DFT results

Calculations on B33 ZrNi (geometry optimized at the r²SCAN level, axis convention a < c < b) with HSE06 + Boltzmann transport with a constant relaxation time (remark: the same calculation in r2SCAN missed its lab check on Hall coefficients for a constant mean free path; the lattice has imaginary phonons at 295 K in one or more functionals; a component's sign depends on the scattering that is assumed) yield an ordinary Hall coefficient R_0 at 295 K in a weak field parallel to a (negative for electron-like carriers) of -5.04 ×10⁻¹⁰ m³/C, an ordinary low-field Hall coefficient R_H for B ∥ b at 295 K (negative for electrons) of -0.365 ×10⁻¹⁰ m³/C, a 295 K low-field ordinary Hall coefficient (B along c, electrons negative, holes positive) of -3.22 ×10⁻¹⁰ m³/C and an orientationally averaged weak-field ordinary Hall coefficient at 295 K of -2.88 ×10⁻¹⁰ m³/C.